Calculated properties

Mg2CdZnTe4 (space group R3m, #160), neutral missing tellurium atom (v_Te) (next to 1 Cd and 3 Zn), pure-element reservoirs, 32-atom supercell by PBEsol => formation energy 2.7 eV
Ti5O (space group C2/c, #15), neutral nitrogen in an interstitial position (N_i), titanium-rich, 36 atoms/cell by BEEF-vdW (remark: doubtful: it includes the strain energy of another functional's geometry) => formation energy -3.5 eV
Pt6ZnSb (space group P4/mmm, #123), neutral missing platinum atom (v_Pt) (next to 8 Pt, 2 Sb and 2 Zn), pure-element reservoirs, 32-atom supercell by PET-OMAD-S (machine-learned potential) => formation energy 1.0 eV
HfSnO4 (space group I-4m2, #119), neutral missing tin atom (v_Sn), pure-element reservoirs, 30-atom supercell by MACE-MPA-0+D3(BJ) (machine-learned potential) => formation energy 11.1 eV
Sr2SnGe2 (space group P4/mbm, #127), neutral strontium self-interstitial (Sr_i), pure-element reservoirs, 30-atom supercell by PET-MAD-S 1.6 (machine-learned potential) (remark: doubtful: the cell's symmetry or starting geometry may have kept it from a lower structure) => formation energy 2.0 eV
Sc8CS4 (space group R-3m, #166), neutral argon in an interstitial position (Ar_i), pure-element reservoirs, 26-atom supercell by MACE-MPA-0 (machine-learned potential) => formation energy -0.8 eV
Mg4STe3 (space group Pmm2, #25), neutral missing sulfur atom (v_S), pure-element reservoirs, 32-atom supercell by AM05 (remark: doubtful: it includes the strain energy of another functional's geometry) => formation energy 4.0 eV
K2NiBr5 (space group I4mm, #107), neutral potassium self-interstitial (K_i), pure-element reservoirs, 32-atom supercell by PBEsol (remark: doubtful: a reported test of magnetic order or of stability may not show what is said of it) => formation energy -2.5 eV